Ru substituting for Si at the coincidence interface of Si-terminated CoSi2(111) with N-terminated WC-type TaN(0001), most stable site, one solute atom per 0.86 nm², matched at 7:12 surface cells, rotated by 10.9°, TaN strained by -2.2% and -2.2% by r²SCAN (remark: an idealized interface, with no sites tried inside the TaN; a lower structure may exist; the clean interface may be only metastable) -> shortest Ru-Si distance from the solute 2.42 Å, shortest Ru-N distance from the solute 2.48 Å, shortest Ru-Co distance from the solute 2.52 Å, net atomic charge of the Ru solute (Bader) -0.45 e, Hirshfeld magnetic moment of the ruthenium solute 0.00 Bohr magnetons, V_Vor(Ru solute) 13.2 Å3